| crystal | symmetry | case | functional | remark | result |
|---|---|---|---|---|---|
| SnZrS₂Te₂ | P3̄m1, #164 | - | r²SCAN+D3(BJ) | - | density of states N(E) averaged over approximately E_F ± 0.4 eV 0.376 states/eV per atom |
| Al₄CuNi₂Pt | Pmmm, #47 | neutral Cu-on-Al antisite (CuAl), 32-atom cell, from the pure elements | r2SCAN | - | defect formation enthalpy ΔH_f 0.93 eV |
| Zr₃S₂Se₄ | C2/m, #12 | sheet, 1 layer | r²SCAN+D3(BJ) | - | ionization energy 6.11 eV |
| AlAg₂Sc₂ | Cmmm, #65 | (1 1 0)-oriented surface, 8.4 Å film | OFR2 | - | density of states N(E) averaged over approximately E_F ± 0.2 eV 0.913 states/eV per atom |
| Al₄CoRhRu₂ | R3m, #160 | - | SevenNet-0 (machine-learned potential) | - | elastic stiffness coefficient c44 45.24 GPa; polycrystalline Poisson's ratio ν (Hill average) 0.361; longitudinal acoustic velocity (polycrystalline average) 5.933 km s⁻¹; polycrystalline transverse sound velocity 2.768 km s⁻¹; θ_D from elastic constants 392.7 K |
| MgCN₂ | R3̄m, #166 | Ni at the Mg position (NiMg), 1 in 16 | HSE06 | - | calculated widest gap in the density of states around E_F 4.171 eV; calculated ε(lowest unoccupied) − ε(highest occupied) 4.171 eV; total spin magnetic moment of the cell 2 μ_B; largest atomic spin magnetic moment 1.699 μ_B |
| X1-Lu₂SiO₅ | - | H at the O position (HO) (site 2 of 5), 1 in 20 | vdW-DF | doubtful: it includes the strain energy of another functional's geometry | substitution energy 6.61 eV |
| Ir₂WTi₃ | P4/mmm, #123 | - | PBEsol | without LO-TO splitting | highest phonon wavenumber at q = 0 (without LO–TO splitting) 309 cm⁻¹ |
| Ga₂SiO₅ | Cmcm, #63 | - | r²SCAN+D4 | doubtful: it includes the strain energy of another functional's geometry | ΔE_f -2.36 eV/atom |
| AgLaSb | P6₃/mmc, #194 | Si at the Sb position (SiSb), 1 in 12 | PET-MAD-S 1.6 (machine-learned potential) | - | substitution energy 0.83 eV |
| Hg₃Te₂Se | Pm, #6 | - | r2SCAN | - | average distance from Se to its 4 nearest neighbors 2.715 Å; average distance from Te to its 4 nearest neighbors 2.837 Å |
| Sn₈Au₂Pd₃Ag | Pm, #6 | - | PET-MAD-S 1.6 (machine-learned potential) | - | atomic volume 22.5 Å³/atom |
| CoVO4 | C2/m | (001) surface, 5.9 Å film | PBEsol+DMFT | - | largest long-lived d-shell local moment in the paramagnetic state 3.639 μ_B; largest instantaneous d-shell magnetic moment 3.684 μ_B |
| Zn₂Ni₃W | P4/mmm, #123 | (1 0 1)-oriented surface, 10.3 Å film | PBEsol | - | surface energy per unit area 2.51 J/m² |
| Ti₅SbP₂ | I4/mcm, #140 | - | r2SCAN | - | density of states N(E) averaged over approximately E_F ± 0.4 eV 0.617 states/eV per atom |
| In₃Zn₄La₂Mg | C222, #21 | Pb at the In position (PbIn) (4-fold site), 1 in 9 | PBEsol | - | substitution energy 0.19 eV |